Calculated properties

AlGaIn2N8Sc4 in Fmm2 by mBJ (remark: doubtful) → hole effective mass (harmonic mean over directions) 0.673 m_e
Cd4MgZn3Te8 in I-4m2 by DFT (PBEsol) → hole effective mass (harmonic mean over directions) 0.181 m_e, energy relative to the composition-weighted average of CdZnTe2 and CdMgTe2 in their P-4m2 forms 4.018 meV/atom
BaPbSSe in R3m by rSCAN → hole effective mass (harmonic mean over directions) 0.432 m_e
Li2NbO6Ta in R3 by DFT (PBEsol) → hole effective mass (harmonic mean over directions) 1.775 m_e, highest Γ-point phonon frequency of the simulation cell 776.1 cm⁻¹, energy relative to the composition-weighted average of LiNbO3 and LiTaO3 in their R-3 forms 0.969 meV/atom
SSb6Te8 in C2/m, 2D sheet, 1 layer by DFT-LDA (remark: doubtful) → hole effective mass (harmonic mean over directions) 0.250 m_e
S2Se2SiSn, 2D sheet by r2SCAN meta-GGA → hole effective mass (harmonic mean over directions) 0.442 m_e, average in-plane Young's modulus of the sheet 82.54 N/m
ε-InSe in P-6m2, 2D sheet, 2 layers by PBE+D3(BJ) → hole effective mass (harmonic mean over directions) 2.335 m_e
BiSbTe3 in C2/m, 2D sheet, 1 layer by PBE+D3(BJ) → hole effective mass (harmonic mean over directions) 0.497 m_e
BO3PS in P1 by DFT (PBEsol) → hole effective mass (harmonic mean over directions) 2.121 m_e, polycrystalline shear modulus in the Voigt-Reuss-Hill approximation 50.61 GPa, Hill-averaged Young's modulus 115.5 GPa, highest Γ-point phonon frequency of the simulation cell 1041 cm⁻¹, energy relative to the composition-weighted average of BPO4 and BPS4 in their I-4 forms 90.45 meV/atom, VRH Poisson's ratio 0.141
AsBi2Cl3Pb2Sr2 in Cm by DFT-LDA (remark: doubtful: the gap is so narrow that the bands may be inverted) → hole effective mass (harmonic mean over directions) 0.236 m_e
LiNaNb2O6 in R3m by DFT (PBEsol) → hole effective mass (harmonic mean over directions) 1.596 m_e
As2Mg6PSb in Fmm2 by PBE+D3(BJ) (remark: doubtful) → hole effective mass (harmonic mean over directions) 0.559 m_e